When the (11-20) surface of RuNi (P3m1) (3.9 Å film) is calculated with r²SCAN, the N(E) within ~0.2 eV of EF is 1.110 states/eV per atom, the spin polarisation of the electronic states near the Fermi level is -29.06 % and the largest local magnetic moment (spin contribution) is 1.190 μ_B.

When the (10-11) facet of Mn3Ge (P63/mmc) (9.0-Å-thick slab) is calculated with HISS, the N(E) within ~0.2 eV of EF is 0.247 states/eV per atom, the spin polarisation of the electronic states near the Fermi level is 3.30 % and the largest local magnetic moment (spin contribution) is 3.869 μ_B.